Simulation summary

an adlayer of iPr-amd on Al-terminated Ni2Al3(10-11), 1.93 nm² cell, iPr-amd: N,N'-diisopropylacetamidinate by rev-vdW-DF2 (remark: not checked against measurements) -> average formation energy ΔE_form per adsorbed species at 0.5 adsorbates/nm², with gaseous CH4, NH3 and H2 as references 4.22 eV, average formation energy ΔE_form per adsorbed species at 1.0 adsorbates/nm², with gaseous CH4, NH3 and H2 as references 4.24 eV, average formation energy ΔE_form per adsorbed species at 1.6 adsorbates/nm², with gaseous CH4, NH3 and H2 as references 4.38 eV, average formation energy ΔE_form per adsorbed species at 2.1 adsorbates/nm², with gaseous CH4, NH3 and H2 as references 4.55 eV
a-Ga-Zn-O (cation ratio Ga:Zn = 1:1), H atom (neighbours Zn at 1.66 Å (which has 4 O), Zn at 1.69 Å (4 O); nearest O at 2.58 and 2.69 Å) at interstitial H (charge -1; as H on metal; nearest metals Zn at 1.7 Å, Zn at 1.7 Å, Ga at 3.1 Å, Ga at 3.2 Å and Ga at 3.4 Å) by LAK on r²SCAN geometries (remark: such values missed their lab check, which had only other elements; a learned potential made the glass; usually not the lowest form at this charge) -> quadrupolar coupling C_Q(²H) 0.083 MHz, ηQ 0.15
surface reaction (CH3)3CNH2(ads) → CH3C(CH2)(CH3)NH2(ads) + H(ads) on Cp-covered Mo(110) (2.3 Cp nm⁻²), cell cross-section 1.75 nm^2 by r²SCAN+rVV10//rev-vdW-DF2 (remark: the same calculation in rev-vdW-DF2 missed its lab check on clean surfaces' barriers; any barrier to entering the layer is left out) -> Ea,app (from the gas-phase reactant) -0.43 eV
hydroxylated α-cristobalite SiO2(101) with 4.9 single silanols per nm², etch step (*O)SiF3 + HF(g) + HF(g) → *OH + HF(g) + SiF4(g) (HF breaking the last Si-O back bond, with a second HF as the proton's relay; once the site has reacted with 2 HF), 1.63 nm^2 surface supercell by rev-vdW-DF2//r²SCAN+rVV10 (remark: r2SCAN+rVV10 missed its lab check on barriers; a higher saddle may lie on the way; the saddle covers only a later part of the step) -> activation energy from the adsorbed state 1.42 eV, ETS relative to the separated reactants 0.16 eV